DFT results

When an O atom (bonded to 3 In; 3.30 Å from the defect) at interstitial H (charge -1; as a hydroxyl; nearest metals Zn at 2.4 Å, Zn at 2.5 Å, Zn at 2.6 Å, In at 2.6 Å and Ga at 2.8 Å) in amorphous InGaZnO₄ is calculated with HSE06 on r2SCAN geometries (remark: such values missed their lab check; a learned potential made the glass; it may ionize in a larger cell; metals trap two of the electrons, and in HSE06 such forms are almost never as stable as charge +1), the ¹⁷O quadrupole coupling constant (C_Q) is 4.71 MHz.